DD-RSH-CAM run on 1T-HfS2, Ti_Hf defect finished: d_NN(Ti–S) at q = 0 = 2.43 Å, magnitude of the Ti displacement from its lattice site for defect charge 0 = 0.00 Å, d_NN(Ti–S) at q = -1 = 2.49 Å, magnitude of the Ti displacement from its lattice site for defect charge -1 = 0.00 Å